Calculated properties

Compound & Symmetry & System & Theory & Remark & Substitution energy [eV] \\
\hline
Mo₂SSe₃ & #156 & substitutional W on the Mo site (next to 6 Se), 1 out of 8 & SevenNet-l3i5+D3(BJ) (machine-learned potential) & - & 0.36 \\
TiCuAl4 & I4/mmm & Au substituting for Cu, 1 in 4 & DFT-LDA & doubtful: it includes the strain energy of another functional's geometry & -0.72 \\
Pt₂S₂SeTe & #6 & substitutional As on the Te site, 1 out of 4 & PET-MAD-S 1.6 (machine-learned potential) & doubtful: it includes the strain energy of another functional's geometry & 0.04 \\
Au₂In₃Sb & #160 & substitutional Cd on the Au site (next to 5 In and 3 Sb), 1 out of 8 & DFT (PBEsol) & - & 0.77 \\
KAlTe₂ & #140 & substitutional Si on the Al site, -2% (001) epitaxial strain, dopant fraction 1/8 & PET-OMAD-S (machine-learned potential) & - & 1.44 \\
Pt₂GeSi & #26 & substitutional Sb on the Ge site, 1 out of 8 & DFT (PBE) & doubtful: it includes the strain energy of another functional's geometry & 1.23 \\
TiCoAgAl & #99 & substitutional Zr on the Ti site, -3.6% (001) epitaxial strain, dopant fraction 1/8 & DFT (PBEsol) & - & 0.25 \\
AlB₃N₄ & #6 & substitutional Ge on the Al site, 1 out of 4 & DFT-LDA & doubtful: it includes the strain energy of another functional's geometry & 4.12 \\
Bi₃Te₂Se & #156 & substitutional Cl on the Se site (site 1 of 2), 1 out of 6 & PBE+D3(BJ) & doubtful & -0.12 \\
WSeS & P3m1 & Ta substituting for W (next to 6 S), 1 in 12 & PET-OMat-S+D3(BJ) (machine-learned potential) & - & -1.03 \\
Si & - & substitutional P dopant, 1 out of 54 & DFT-LDA & doubtful: it includes the strain energy of another functional's geometry & 0.12 \\
B₃N₂P & #155 & substitutional O on the N site (site 2 of 2), 1 out of 12 & SevenNet-l3i5+D3(BJ) (machine-learned potential) & - & -0.61 \\
Si₃CGe₂ & #8 & substitutional B on the C site (site 1 of 2), 1 out of 6 & MACE-MPA-0 (machine-learned potential) & - & -0.32 \\
Re₃MoO₁₂ & #123 & substitutional F on the O site (site 4 of 4), 1 out of 24 & WC & doubtful: it includes the strain energy of another functional's geometry & -0.91 \\
Hf₂TiSe₆ & #164 & substitutional Nb on the Ti site, 1 out of 4 & PBE+D3(BJ) & - & 1.00 \\
NbWSe₃Te & #156 & substitutional Ta on the Nb site, 1 out of 4 & PBE+D3(BJ) & - & 0.22 \\
TiMoP2 & Imm2 & S substituting for P (next to 4 Mo and 2 Ti), 1 in 18 & DFT (PBEsol) & - & -0.06 \\
Mo₄SSeTe₆ & #6 & substitutional Fe on the Mo site (site 1 of 4), 1 out of 8 & DFT-LDA & doubtful: it includes the strain energy of another functional's geometry & 1.55 \\
H₂FeSO₅ & #15 & substitutional F on the O site (4-fold site), 1 out of 20 & DFT-LDA & - & 1.20 \\
W₂MoS₄Se₂ & - & substitutional P on the Se site (next to 2 Mo and 1 W) in a sheet, 1 out of 6 & revTPSS & doubtful: it includes the strain energy of another functional's geometry & 1.55 \\
NbMoS₄ & #187 & substitutional Ta on the Mo site, 1 out of 4 & MACE-MPA-0 (machine-learned potential) & doubtful: it includes the strain energy of another functional's geometry & -0.69 \\
LuIn₂GaO₆ & #146 & substitutional Cl on the O site (site 1 of 2), 1 out of 24 & r2SCAN meta-GGA & doubtful: it includes the strain energy of another functional's geometry & 3.87 \\
CrTiN₂ & #123 & substitutional Mn on the Cr site, 1 out of 8 & MACE-MPA-0 (machine-learned potential) & - & 0.28 \\
sellaite (MgF₂) & - & substitutional Cu on the Mg site, -2.4% (001) epitaxial strain, dopant fraction 1/8 & PET-OMat-S (machine-learned potential) & - & 6.24 \\
CdZnTe2 & P3m1 & Sb substituting for Cd (site 3 of 3), 1 in 12 & DFT (PBEsol) & - & 2.29 \\
TiSnO₄ & #119 & substitutional Ga on the Sn site, 1 out of 5 & MACE-MPA-0+D3(BJ) (machine-learned potential) & - & 0.61 \\
NbWSSe₃ & #156 & substitutional Bi on the Se site (site 1 of 3), 1 out of 12 & DFT-LDA & doubtful: it includes the strain energy of another functional's geometry & 1.50 \\
SnSSe & #186 & substitutional As on the Se site, at a (0001) biaxial strain of +0.75% (ordered structure's axes), site fraction 1/8 & PBE+D3(BJ) & - & 1.64 \\
ScGe₂SbSe₅ & - & substitutional Cd on the Sb site in a sheet, 1 out of 4 & r2SCAN meta-GGA & doubtful: it includes the strain energy of another functional's geometry & -0.85 \\
Nb₂W₂S₅Se₃ & #156 & substitutional Bi on the S site (site 1 of 5), 1 out of 15 & PET-MAD-S 1.6 (machine-learned potential) & doubtful: it includes the strain energy of another functional's geometry & 2.15 \\
NaTlO2 & R-3m & Cl substituting for O, 1 in 14 & LAK & doubtful: it includes the strain energy of another functional's geometry & 1.02 \\
SnGeO₄ & #7 & substitutional Al on the Ge site, 1 out of 4 & DFT (PBEsol) & - & -0.59 \\